First-principles data

| formula | case | theory | remark | lower limit of log10(uptake rate on TiN(100) / uptake rate on HfO₂) at 150 °C | lower limit of log10(uptake rate on TiN(100) / uptake rate on HfO₂) at 250 °C | upper limit of the common logarithm of the ratio of the uptake rate on the (100) surface of TiN to that on HfO₂ at 150 °C | upper limit of the common logarithm of the ratio of the uptake rate on the (100) surface of TiN to that on HfO₂ at 250 °C |
|---|---|---|---|---|---|---|---|
| bare TiN(100) versus amorphous HfO2 with 6.7 OH per nm² | initial uptake of tetrakis(dimethylamido)hafnium after the inhibitor butanethiol (100 Pa; a full layer wherever it stays), precursor at 10 Pa | transition-state theory on rev-vdW-DF2//r2SCAN+rVV10 (no better than guessing on published processes) | this method missed its lab check on sticking probabilities; first steps on ideal surfaces, not a film's selectivity; one patch of a glass that a learned potential made; the limits are for a further step that takes 1 s or no time; this approach missed its lab check on selectivity; uptake on HfO2 may be too low; uptake on TiN(100) is rough | -73.8 | -61.6 | -64.5 | -52.2 |